Computed values

Calculations on Ge_{Al}–V_{Al} in AlN (charge +1, spin 3/2, about Cs symmetry, nucleus: Al with 4 N at 1.87 to 1.90 Å, 3.18 Å from the atom with the most spin, mean of 2 alike) with r2SCAN on HSE06 geometries (remark: the isotropic part lacks core polarization) yield an isotropic ²⁷Al hyperfine coupling a of -9.50 MHz and an axial ²⁷Al hyperfine coupling b (A∥ = a + 2b) of 0.23 MHz.
Calculations on Hf_{Al}–La_{Al} in alpha-Al2O3 (charge 0, spin 1/2, about C3 symmetry, nucleus: Al with 6 O at 1.82 to 1.99 Å, 2.89 Å from the atom with the most spin, mean of 3 alike) with DD-PBE0 on HSE06 geometries (remark: the isotropic part lacks core polarization) yield an isotropic ²⁷Al hyperfine coupling a of 4.97 MHz and an axial ²⁷Al hyperfine coupling b (A∥ = a + 2b) of 0.45 MHz.